Task: estimate the DFT (r2SCAN) result for an O vacancy with 2 N in place of 2 O beside it near the interface of amorphous SiO2 on amorphous InGaZnO4 (model 2) (0.4 Å into the amorphous SiO2 from interface 1) (remark: one site in one model; one charge is only metastable; includes a wider rearrangement of the stack; its depth differs with its charge; the same calculation in HSE06 missed its lab check).
Answer: Fermi level above the amorphous InGaZnO$_{4}$ VBM at which charge states 0 and -2 have equal formation energy 2.87 eV

Task: estimate the rev-vdW-DF2//r2SCAN+rVV10 result for the reaction Hf(THF)2* + 4 F* → Hf vacancy + HfF4(THF)2(g) at a top Hf atom (originally bonded to 6 F; already out on the surface, 6.3 Å from its lattice site) on fluorinated ($\bar{1}$11) facet of m-HfO$_{2}$ carrying 18.3 F per square nanometre (reconstructed surface, 1.31 nm² cell) (remark: not checked against measurements; the surface has many rebuilt forms, and lower ones may exist; the surface is metastable, as it has a lower form).
Answer: etch product desorption energy 3.15 eV

Task: estimate the HSE06 ΔSCF on r2SCAN+rVV10 geometries result for a C atom (in C6H18N3Ti; bonded to 3 H and N; C-N 1.47 Å; one of 5 alike) of the adsorbed product of the step Ti(NMe2)4 → Ti(NMe2)3* + NMe2* on bare, unpassivated (10$\bar{1}$0) AlN (adsorption density 1.08 nm⁻²) (remark: its lab check passed, but had no case like this; the product may have lower forms).
Answer: C 1s core ionization energy (relative to the vacuum level of the surface with no adsorbate, calibrated using one experimental peak) 290.84 eV

Q: What does ωB97M-V//r2SCAN+rVV10 give for the reaction CH3* + H* → CH4(g) (recombinative desorption) at two bonded surface atoms (In-CH3 and N-H) on otherwise bare InN(11$\bar{2}$0) (surface supercell of 1.40 nm²) (remark: r2SCAN+rVV10 missed its lab check on barriers; a higher saddle may lie on the way; the saddle covers only a later part of the step; the surface rearranged as it relaxed)?
A: The activation energy E$_{a}$ is 1.92 eV.

Task: estimate the RPBE ΔSCF on r2SCAN+rVV10 geometries result for a C atom (bonded to 3 H and C; one of 8 alike) of intact adsorbed Ta(NtBu)(NEt2)3 on bare Mo(110) (coverage 0.65 per nm²) (remark: its lab check passed, but had no case like this; the hole is probably overscreened in this small cell; a charge-transfer final state, so the main line may lie higher).
Answer: C 1s binding energy (referenced to the Fermi level, calibrated to one measured line) 285.37 eV

Q: What does DFT (r2SCAN) give for an O atom (bonded to 3 In; 2.49 Å from the defect) at interstitial H (charge +1; as a hydroxyl; nearest metals In at 2.6 Å, In at 2.7 Å, In at 2.7 Å, In at 3.0 Å and In at 3.1 Å) in amorphous In-Ga-Zn oxide (In:Ga:Zn = 4:1:1) (remark: such values missed their lab check; a learned potential made the glass)?
A: The nuclear quadrupole coupling constant C_Q of ¹⁷O is 5.53 MHz and the asymmetry parameter of the nuclear quadrupole interaction is 0.34.

Task: estimate the DFT-PBEsol result for an SnS-type monolayer of Sn2STe (Sn and S above, Sn and Te below) (in a form with no polar shift, on the polar form's lattice) (remark: not checked against measurements).
Answer: energy relative to the polar phase 102.32 meV per 4-atom cell

Task: estimate the r2SCAN on HSE06 geometries result for a P–Mg defect pair (P$_\text{C}$–Mg$_\text{Si}$) in 4H-CSi [#186] (4H polytype, charge +2, spin 3/2, on the quasi-cubic site of C and the quasi-cubic site of Si, about C3v symmetry, nucleus: Si with 4 C at 1.85 to 1.88 Å, 1.85 Å from the atom with the most spin, mean of 6 alike).
Answer: spin-up minus spin-down electron count in the atom's Voronoi cell -0.001 electrons

Task: estimate the r2SCAN molecular dynamics result for the recoil ejection of WO from the surface of monoclinic-phase WO$_{3}$(001) without adsorbates (single trajectory, recoil energy 13.67 eV, whole WO group kicked along the outward surface normal, 5 W–O bonds to the surface, group's W atom 1.65 Å below the topmost atom, 1.08 nm² cell, 0 K) (remark: may be off, as the trajectory didn't conserve energy well).
Answer: potential energy change at 15.33 fs 1.67 eV, potential energy change at 31.24 fs 4.01 eV, potential energy change at 52.18 fs 5.06 eV, potential energy change at 80.25 fs 7.36 eV, potential energy change at 107.25 fs 7.57 eV and potential energy change at 137.25 fs 8.77 eV

Task: estimate the r2SCAN on r2SCAN+rVV10 geometries result for the reaction Nb-O + CH3OH → Nb-OCH3 + H-O of one molecule with one Nb-O bond in amorphous Nb2O5 (at one 2.05 Å bond picked as typical, with the attacked Nb bonded to 7 O, and the leaving O to 2 Nb at an angle of 110° to the bond) (remark: the same calculation in r2SCAN+rVV10 missed its lab check on reaction energies; a learned potential made the glass; other bonds change too; the search is unsure in glasses with a metal; the attacked bond doesn't fully break).
Answer: energy change on reaction, starting from the free gas and the gas-free glass (negative when favoured) 0.60 eV

Q: What does hybrid DFT (HSE06) give for a Mg–F defect pair (Mg$_\text{Ti}$–F$_\text{O}$) in anatase O$_{2}$Ti (charge 0, spin 1/2, about C2v symmetry, nucleus: Ti with 6 O at 1.84 to 2.07 Å, 2.07 Å from the atom with the most spin, mean of 2 alike) (remark: this charge is never the stable one)?
A: The A$_{iso}$(⁴⁷Ti) is 3.34 MHz, the axial component of the ⁴⁷Ti hyperfine tensor, (A∥ − a$_{iso}$)/2 is -0.18 MHz, the e²qQ/h of ⁴⁷Ti is 16.9 MHz, the nuclear quadrupole coupling asymmetry η is 0.52, the spin-up minus spin-down electron count in the atom's Voronoi cell is -0.022 electrons and the s-projected spin magnetization within the atom's PAW sphere is -0.001 electrons.

Q: What does r2SCAN+rVV10 give for one N2 molecule in amorphous CaMgSi2O6 (at one cell's lowest site, centred 2.71 Å from the nearest atom of the undisturbed glass, closest contact N to Mg 2.64 Å, at rest) (remark: a learned potential made the glass)?
A: The highest harmonic normal-mode frequency of the gas species with the glass network fixed is 2500 1/cm, the 2nd highest guest harmonic frequency in the frozen-host approximation is 200 1/cm, the 3rd highest harmonic vibrational wavenumber of the guest in the rigid glass is 190 1/cm, the 4th highest harmonic vibrational wavenumber of the guest in the rigid glass is 150 1/cm, the 5th highest harmonic vibrational wavenumber of the guest in the rigid glass is 130 1/cm and the 6th highest harmonic vibrational wavenumber of the guest in the rigid glass is 100 1/cm.

Task: estimate the r2SCAN+rVV10 on r2SCAN geometries result for interstitially incorporated Mg in amorphous HfO$_{2}$ (charge state +2, averaged over cells) (remark: not checked against measurements; a learned potential made the glass; a lower path may be missing).
Answer: barrier to diffuse 10 Å from its lowest-energy site 2.82 eV

Task: estimate the r2SCAN molecular dynamics result for a recoiling B atom in BN (hexagonal BN structure, bonded to 3 N, 192-atom cell at 0 K, at r2SCAN+rVV10's lattice, kicked along [-0.46 -0.54 1 -0.4], 46° from pointing at a bonded neighbour, on a line that passes 1.0 Å from the N atom 1.0 Å ahead, one trajectory after a recoil of 24.8 eV).
Answer: t(E$_{pot}$,max) 27.4 fs, distance between the recoiling atom and its original site at the time of maximum PE 3.19 Å, B–B distance of closest approach in the simulation cell 1.43 Å, minimum B–N distance reached in the cell 1.14 Å and N–N distance of closest approach in the simulation cell 2.23 Å

Task: estimate the HSE06-D3//r2SCAN+rVV10 result for WF6 adsorbed on α-quartz SiO2(0001) with 9.7 F per nm² (coverage 0.70 per nm², intact) (remark: not checked against measurements).
Answer: E$_{slab}$+ads − E$_{slab}$ − E$_{ads}$,free -0.28 eV

Task: estimate the hybrid DFT (HSE06) result for a Ta–Si defect pair (Ta$_\text{Zr}$–Si$_\text{Zr}$) in monoclinic O$_{2}$Zr [#14] (charge 0, spin 1/2, about C1 symmetry, nucleus: Ta with 7 O at 1.95 to 2.27 Å, part of the defect, 3.74 Å from the atom with the most spin) (remark: transition-metal guests' couplings missed their lab check; this charge is never the stable one; the PAW potential made test molecules' isotropic parts too large; the isotropic part lacks core polarization; in a test radical the isotropic part was over 25% off the all-electron value).
Answer: ¹⁸¹Ta hyperfine matrix eigenvalue with the smallest absolute value -6.70 MHz, intermediate-magnitude principal value of the ¹⁸¹Ta hyperfine coupling tensor -8.39 MHz and tantalum-181 principal hyperfine parameter of greatest magnitude -10.6 MHz

Task: estimate the hybrid DFT (HSE06) result for a Zn–Cl defect pair (Zn$_\text{Ga}$–Cl$_\text{O}$) in β-Ga$_{2}$O$_{3}$ (lowest-energy configuration for each charge state) (remark: not checked against measurements).
Answer: (+2/+1) CTL above the VBM 0.32 eV, linear pressure coefficient of ε(+2/+1) − E$_{VBM}$ 4 meV/GPa and d[E$_{C}$ − ε(+2/+1)]/dP 42 meV/GPa

Q: What does ωB97M-V/SMD//B3LYP-D4 give for the aqueous reaction CH3C(O)OOH + SiF(OH)2(GeH3) → CH3COOH + SiF(OH)2(OGeH3) (undissociated molecules at 1 mol/L in pure water, no explicit solvent) (remark: checked against only a few measurements)?
A: The Gibbs free energy of reaction at 25 °C is -474.7 kJ mol⁻¹ and the change in electronic energy on reaction is -481.3 kJ mol⁻¹.

Task: estimate the TASK result for an O vacancy near the interface of SiO$_{2}$ on a Si$_{0.75}$Ge$_{0.25}$(110) layer strained to the Si lattice (2-coordinated site (all Si) in amorphous SiO$_{2}$, 0.3 Å away from interface 1) (remark: one site in one model; one charge is only metastable; includes a wider rearrangement of the stack; the same calculation in HSE06 missed its lab check).
Answer: 0/-1 trap level above the Si$_{0.75}$Ge$_{0.25}$ valence band edge 2.71 eV, 0/-2 trap level above the Si$_{0.75}$Ge$_{0.25}$ valence band edge 1.78 eV and -1/-2 trap level above the Si$_{0.75}$Ge$_{0.25}$ valence band edge 0.84 eV

Task: estimate the HSE06 on r2SCAN geometries result for an O atom (bonded to 2 Ga and 1 Zn; 2.79 Å from the defect) at an O vacancy holding one H (charge -1; as H on metal; the missing O was bonded to 2 Ga and 1 Zn; nearest metals Ga at 1.5 Å, Ga at 1.7 Å, Zn at 2.1 Å, Zn at 3.2 Å and Zn at 3.4 Å) in amorphous mixed oxide of indium, gallium and zinc in the atomic proportions 1:1:2 (remark: such values missed their lab check; a learned potential made the glass; metals trap two of the electrons, and in HSE06 such forms are almost never as stable as charge +1).
Answer: nuclear quadrupole coupling constant C_Q of ¹⁷O 5.26 MHz

Task: estimate the r2SCAN+rVV10 result for the reaction Si-O + CH3OH → Si-OCH3 + H-O of one molecule with one Si-O bond in HfSiO$_{4}$ in the amorphous state (site: 1.66 Å Si–O bond (typical), attacked Si CN 4 (O), leaving O with 1 Si and 2 Hf neighbours at 100° and 101° to the bond, molecule present, not yet reacted) (remark: a learned potential made the glass; other bonds change too).
Answer: Bader charge on Si at the site of attack 3.22 e, Bader charge q(O) of the leaving atom -1.44 e, AIM charge on the oxygen atom from the reactant molecule -1.24 e and net atomic charge of the transferred H from Bader analysis 0.66 e

Q: What does transition-state theory on r2SCAN+rVV10 give for the reaction H* + H* → H2(g) (recombinative desorption) at facing atoms of two dimer rows (Ge-H and Sn-H) on clean Ge(001)-(2×1) apart from the reaction site (surface supercell of 2.56 nm²) (remark: this method missed its lab check on barriers)?
A: The log10(k/s⁻¹) at 300 °C is 0.9, the log10(k/s⁻¹) at 400 °C is 2.8 and the log10(k/s⁻¹) at 500 °C is 4.2.

Task: estimate the DFT (r2SCAN) result for H interstitial in amorphous In-Al-O (In:Al = 2:1) (12 sampled electron trap sites, E$_{F}$ at the CBM) (remark: a learned potential made the glass; not checked against measurements).
Answer: fraction of sites with stable charge state +1 100 %

Task: estimate the HISS result for an Al-site vacancy in aluminum arsenide (AlAs) (total magnetization (μB): 1 for q = -2, 0 for q = -3) (remark: from an extrapolated curve; such barriers missed their lab check, and real ones can be far lower).
Answer: classical activation energy for hole capture at charge -3, from the CC diagram 1.59 eV

Q: What does RPBE on r2SCAN geometries give for Ca migration by the vacancy mechanism in Ni2Si [Pnma] (on Ni's site, paired with a vacancy of Ni, axes b < a < c) (remark: not checked against measurements; an upper bound; activation energies built on it missed their lab check)?
A: The diffusion barrier along [100] is 1.49 eV and the upper bound on the 3D migration barrier is 1.66 eV.

Q: What does RPBE on r2SCAN geometries give for vacancy-assisted Sb migration in cubic intermetallic OsAl [#221] (substitutional on the Al site, paired with an Al vacancy, chemical potentials limited by the elemental phases or spontaneous vacancy formation, competing compounds neglected) (remark: the same calculation in r2SCAN missed its lab check; an upper bound; diffusion in real samples may be far faster)?
A: The diffusion activation energy at the equilibrium vacancy concentration under Os-rich conditions is 5.34 eV and the diffusion activation energy at the equilibrium vacancy concentration under Al-rich conditions is 6.07 eV.

Task: estimate the TASK on r2SCAN geometries result for InSb:Si (F-43m, N_Si = 4.5×10²⁰ cm⁻³, 3.12% of In sites) (without spin-orbit coupling, r2SCAN+rVV10 cell size and shape kept as before doping, periodically spaced neutral dopants) (remark: the same calculation in HSE06 missed its lab check; the sampled k-points may miss some valleys).
Answer: increase in the absorption threshold energy on adding the same number of electrons to the undoped host in jellium 1.076 eV, electron optical effective mass (undoped host, same electron concentration, jellium background) 0.191 m₀ and bare plasma frequency ω$_{p}$ of the dopant-free host with equally many electrons in jellium 1.80 eV

Task: estimate the PBEsol on HSE06 geometries result for Ni on Si's site in Si2N2O [Cmc21] (charge +1, spin 5/2, about C1 symmetry, nucleus: Si with 1 O at 1.61 Å and 3 N at 1.71 to 1.76 Å, 3.12 Å from the atom with the most spin) (remark: the isotropic part lacks core polarization).
Answer: ²⁹Si isotropic hyperfine coupling constant 1.90 MHz and anisotropic ²⁹Si hyperfine constant b (A∥ = a + 2b) -0.45 MHz

Task: estimate the LAK on r2SCAN geometries result for an O atom (bonded to 1 In, 2 Ga and 1 Zn; 3.68 Å from the defect) at an O vacancy holding one H (charge +1; as H on metal; the missing O was bonded to 3 In and 1 Zn; nearest metals In at 2.2 Å, In at 2.5 Å, Zn at 2.5 Å, In at 2.5 Å and In at 3.0 Å) in amorphous mixed oxide of indium, gallium and zinc in the atomic proportions 1:3:6 (remark: such values missed their lab check; a learned potential made the glass; the sign means little, as η is near 1).
Answer: nuclear quadrupole coupling constant C_Q of ¹⁷O 1.71 MHz

Task: estimate the r2SCAN on HSE06 geometries result for S on O's site in MgO [Fm-3m] (charge +3, spin 1/2, about C1 symmetry, nucleus: O with 6 Mg at 2.12 to 2.28 Å, 2.51 Å from the atom with the most spin) (remark: this charge is never the stable one).
Answer: ¹⁷O quadrupolar coupling constant C$_{Q}$ -5.63 MHz and spin-up minus spin-down electron count in the atom's Voronoi cell 0.305 electrons

Q: What does rev-vdW-DF2 give for the band of the C-C stretch of CH3 bonded to C (mixed with the skeletal bend at C bonded to three C and Hf; one mode per cell) at the reacting site after the step N-H* + Hf(MeCp)2Me(OMe) → N-Hf(MeCp)2(OMe)* + CH4 on β-Si$_{3}$N$_{4}$(0001) surface terminated with 6.0 NH$_{2}$ and 6.0 NH per nm² (simulation cell of 1.5 nm²) (remark: the product may have lower forms)?
A: The avg. bond length (stretching bonds) is 1.500 Å.

Q: What does DFT (r2SCAN) give for a Zn atom (neighbours O at 1.95, 2.03, 2.03 and 2.09 Å; nearest metal Zn at 2.86 Å; 3.27 Å from the defect) at an O vacancy (charge +2; the missing O was bonded to 1 In and 3 Zn; nearest metals Zn at 1.6 Å, Zn at 2.2 Å, Zn at 2.2 Å, In at 3.2 Å and In at 3.3 Å) in a-In-Zn-O (cation ratio In:Zn = 1:2) (remark: not checked against measurements; a learned potential made the glass; includes a lasting rearrangement of the glass; without the cell's charged background, about 0.2 eV higher per unit of positive charge; with the core hole its sign may differ)?
A: The initial-state Zn 1s core-level binding energy shift relative to the Zn average in the defect-free film is 0.33 eV and the ΔE$_{B}$(Zn 1s, initial state) with respect to the same site in the defect-free cell is 0.18 eV.